DFT results

According to rev-vdW-DF2, 1L-HfSe2 on polar 1L-In2S3 (α-In2Se3 type) (1×1 on 1×1 cells, the polar layer strained to fit, the polar layer's dipole away from HfSe2, which lies on its sixfold side) (remark: not checked against measurements; rough, as the gap is nearly or fully closed) has an electric potential of the vacuum above relative to the vacuum below of -1.350 V.
According to LDA, an AlInSeTe2 monolayer of the α-In2Se3 structure type, stacked Te-Al-Se-In-Te upward from the bottom (the polar form is the one with its fourfold metal below, in the reversed form with its fourfold metal above, on the polar form's lattice) (remark: not checked against measurements) has an electric potential of the vacuum above relative to the vacuum below of 1.260 V.
At the rev-vdW-DF2 level, a single SnS2 sheet placed on a single polar sheet of CuGaP2Se6 (√3×√3 on 1×1 cells, rotated by 30°, the polar layer strained to fit, the polar layer's dipole away from SnS2, which lies on its side without the Cu) (remark: not checked against measurements) shows an electric potential of the vacuum above relative to the vacuum below of -0.498 V.
At the optB86b-vdW level, monolayer PtSe2 on a polar monolayer of α-In2Se3-type In2Te3 (2×2 on √3×√3 cells, rotated by 30°, the polar layer strained to fit, the polar layer's dipole away from PtSe2, which lies on its sixfold side) (remark: not checked against measurements) shows an electric potential of the vacuum above relative to the vacuum below of -0.956 V.
According to r2SCAN+rVV10, 1L-WSe2 on polar 1L-In2S3 (α-In2Se3 type) (2×2 on √3×√3 cells, rotated by 30°, the polar layer strained to fit, the polar layer's dipole towards WSe2, which lies on its fourfold side) (remark: not checked against measurements) has an electric potential of the vacuum above relative to the vacuum below of 1.672 V.
According to optB86b-vdW, 1L-GaS on polar 1L-Ga2Te3 (α-In2Se3 type) (2×2 on √3×√3 cells, rotated by 30°, the polar layer strained to fit, the polar layer's dipole away from GaS, which lies on its sixfold side) (remark: not checked against measurements) has an electric potential of the vacuum above relative to the vacuum below of -0.676 V.
At the optB86b-vdW level, 1L-PtSe2 on polar 1L-Al2Se3 (α-In2Se3 type) (1×1 on 1×1 cells, the polar layer strained to fit, the polar layer's dipole towards PtSe2, which lies on its fourfold side) (remark: not checked against measurements) shows an electric potential of the vacuum above relative to the vacuum below of 1.590 V.
At the optB86b-vdW level, monolayer HfSe2 on a polar monolayer of α-In2Se3-type Ga2Se3 (1×1 on 1×1 cells, the polar layer strained to fit, the polar layer's dipole away from HfSe2, which lies on its sixfold side) (remark: not checked against measurements) shows an electric potential of the vacuum above relative to the vacuum below of -1.130 V.
According to LDA, a GaInSeTe2 monolayer of the α-In2Se3 structure type, stacked Te-Ga-Se-In-Te upward from the bottom (the polar form is the one with its fourfold metal below, in the reversed form with its fourfold metal above, on the polar form's lattice) (remark: not checked against measurements) has an electric potential of the vacuum above relative to the vacuum below of 0.834 V.